Computed values

HSE run on Hf2Ge (I4/mcm, tetragonal), -2% biaxial strain in the (001) plane (remark: without LO-TO splitting) finished: highest optical phonon frequency at Γ = 254 cm⁻¹
r2SCAN-L run on Cu2GeTe3 (Imm2), +2% biaxial strain in the (010) plane finished: DOS within ~0.2 eV of E_F = 0.209 states/eV per atom
r2SCAN+D3(BJ)-ATM run on Ca2Ta2O7 (Fd-3m) finished: formation energy per atom = -3.35 eV/atom
GGA-PBEsol run on Mn4BC (I422, tetragonal) (remark: without LO-TO splitting) finished: highest optical phonon frequency at Γ = 643 cm⁻¹
AM05 run on hexagonal-diamond Ge (P63/mmc), +2.4% biaxial strain in the (11-20) plane finished: lowest optical phonon frequency at Γ (imaginary shown as negative) = 56.41 cm⁻¹
MACE-MPA-0 (machine-learned potential) run on ordered HgSe0.75S0.25 (Amm2, orthorhombic), -1.5% uniaxial strain along [010] (remark: without LO-TO splitting) finished: highest optical phonon frequency at Γ = 214 cm⁻¹
r2SCAN+D3(BJ)-ATM run on Hf2ZnN (R-3m, rhombohedral) finished: DOS within ~0.2 eV of E_F = 0.343 states/eV per atom, average Fermi velocity = 5.089 10⁵ m/s
PET-MAD-S 1.6 (machine-learned potential) run on LiAgP2 (C2/m) finished: volume = 19.2 Å³ per atom
HSE run on YInCu (I4mm) finished: calculated bandgap = 0.00 eV
r2SCAN+SOC run on Hf4AgGaN2 (P-6m2) finished: DOS within ~0.2 eV of E_F = 0.362 states/eV per atom
HSE run on cesium dichloroiodate (R-3m, rhombohedral) finished: calculated bandgap = 3.55 eV
PET-MAD-S 1.6+D3(BJ) (machine-learned potential) run on zinc silicon nitride (I-42d, tetragonal) finished: formation energy per atom = -1.05 eV/atom
r2SCAN+SOC run on Ti4N5 (I4/m, tetragonal) finished: formation energy per atom = -1.73 eV/atom
DFT-LDA run on tetragonal BaO2 (I4/mmm), +1.5% uniaxial strain along [110], other dimensions held finished: strain energy per atom = 2.052 meV/atom, uniaxial stress (tension positive) = 2.755 GPa
r²SCAN run on LiGaGeSeS3 (P1, triclinic) finished: formation energy per atom = -0.84 eV/atom
EV93 run on NbCu3 (Pm-3m) finished: DOS within ~0.2 eV of E_F = 1.764 states/eV per atom, average Fermi velocity = 1.959 10⁵ m/s
DFT-LDA run on K2NbF4 (I4/mmm, tetragonal) finished: DOS within ~0.2 eV of E_F = 0.658 states/eV per atom
GGA-PBEsol run on TaZrN2 (P-62m) (remark: without LO-TO splitting) finished: highest optical phonon frequency at Γ = 617 cm⁻¹
HSE run on Pb3Sn2SeTe4 (I4mm), +2.4% uniaxial strain along [100] finished: calculated bandgap = 0.32 eV
SOGGA run on Al2In2PAs3 (C2/m, monoclinic), +3.6% biaxial strain in the (001) plane finished: volume = 20.3 Å³ per atom
r2SCAN+rVV10 run on Pb2Fe2OS2F2 (I4/mmm, tetragonal), -3% biaxial strain in the (001) plane, other dimensions held (remark: doubtful: the run may have ended in a false, metastable or unconverged electronic or spin state) finished: calculated bandgap = 0.00 eV
mBEEF run on MgCd2S2Te (P3m1), at 3 GPa finished: volume = 26.3 Å³ per atom
PET-OMat-S (machine-learned potential) run on K3TaSeTe3 (R3m, rhombohedral) finished: volume = 39.3 Å³ per atom
r²SCAN run on ZrPtGe (F-43m, cubic) finished: formation energy per atom = -1.14 eV/atom